Calculated properties

Within optB88-vdW, orthorhombic SrAsF [Cmcm, #63] is found to have a density of electronic states g(E) within roughly 0.4 eV on either side of the Fermi level of 0.164 states/eV per atom.